DFT results

When TiCoGe (P6̄2m) is calculated with GGA-PBE, the density of states within about 0.4 eV of the Fermi level is 0.799 states/eV per atom, the spin polarisation near the Fermi level is 4.77 % and the largest spin moment on one atom is 0.241 μB.
When the (110) surface of chalcopyrite MgSiAs2 (I-42d) (8.4 Å film) is calculated with r2SCAN meta-GGA (remark: doubtful: it includes the strain energy of another functional's geometry), the surface energy is 0.75 J/m2.
We ran GGA-PBE on a (110) slab of CoRu (P4/mmm) (t_film = 3.6 Å) (remark: doubtful) and found that its magnetic moment is 0.70 μB/atom.
When ordered Al₁.₅Ga₀.₅O₃ (R3) is calculated with MACE-MPA-0 (machine-learned potential), the highest zone-centre vibration of the computed cell is 707.7 cm⁻¹.
We ran PET-MAD-S 1.6 (machine-learned potential) on Pb2Ge2Se2STe3 (Cm) (remark: doubtful: it relaxed to a cell whose proportions differ from the given one's by over 8%) and found that its highest zone-centre vibration of the computed cell is 327.1 cm⁻¹.
We ran GGA-PBEsol on a (110) film of LaAlGe (about 8 Å thick, with In for the outermost Al) and found that its work function is 3.70 eV.
When 1T-PtSe2 (P-3m1) is calculated with PBE+D3(BJ), the lattice constant a is 3.772 Å, the lattice constant c is 4.822 Å, the density is 9.869 g/cm³, the mean distance to the nearest neighbour is 2.526 Å and the mean spacing of the layers is 4.822 Å. When it is measured, a = 3.728, c = 5.081 Å (Cd(OH)2 type, 293 K, X-ray powder diffraction) and the density is 9.53 g/cm³.
When a neutral Pt vacancy in L12 Pt3Fe (Pm-3m) (32-atom cell, Fe-rich) is calculated with SevenNet-0 (machine-learned potential), the formation energy is 0.99 eV.